Computed values

[the learned potential PET-OMat (on structures that it relaxed and DFT didn't)] ordered Ba0.5Sr0.5MnO3 in P6_3/mmc, hexagonal, ion: H, by: interstitial: H interstitial migration barrier (MLIP) = 0.60 eV, ML-potential 3D percolation barrier for interstitial H migration = 0.60 eV